First-principles data

compound	space group	case	theory	remark	result	observed
NaLi2Ti3H3F18	P1	-	r2SCAN	-	G-modulus 14 GPa; Young's modulus 30 GPa	-
CoFe	P6_3/mmc, no. 194	double counting: fixed, kelvin: 600	r²SCAN+DMFT at 600 K with a fixed double counting, paramagnetic	-	PM-state E_gap (DMFT) 0.0 eV; largest long-lived local moment along one axis in paramagnetic DMFT 1.60 μB; largest equal-time local moment along one axis in DMFT 2.31 μB	CoFe (phase not stated): band gap = 0 eV (metallic, no gap)
AlMoO7P	P1, no. 1	-	r²SCAN+rVV10	-	mass per unit volume 3.06 g/cm^3; signed distance to the hull of all other phases (positive above) 35 meV per atom; atomization energy per atom 5.86 eV/atom	-
Ga2Au2SiO4	P1, no. 1	-	r2SCAN	-	mass per unit volume 8.04 g/cm^3; signed distance to the hull of all other phases (positive above) 76 meV per atom; atomization energy per atom 4.91 eV/atom; DOS(E_F) 0.08 per eV per atom	-
ZnMn4O5	I-4	-	r²SCAN+U	-	volume per atom 13.0 Å3/atom	-
BiFrPo2	R-3m, no. 166	-	r²SCAN+rVV10	-	incompressibility 26 GPa	-
InSrN	Cmcm, no. 63	spin polarisation off	r2SCAN	-	volume per atom 20.1 Å3/atom	-
Al3BiTe3	R-3m, no. 166	-	HSE06	-	calculated band gap E_g 1.48 eV	-
Pd2Lu	Fd-3m, no. 227	-	r2SCAN	-	net magnetization 0.00 μ_B/atom	-
Na2CoFeO6	C2/m	-	r2SCAN	the magnetic order is undecided	maximum on-site magnetic moment 2.11 μB; magnetization 0.60 T; absolute DOS spin polarization at E_F 100 %; energy change from FM to the most stable non-FM ordering 1 meV per magnetic atom	-
WCo3N5	P3m1, no. 156	-	r2SCAN	-	volume per atom 10.5 Å3/atom	-
In2CdGeAs4	I-42m, no. 121	-	r²SCAN+rVV10	-	volume per atom 26.5 Å3/atom	-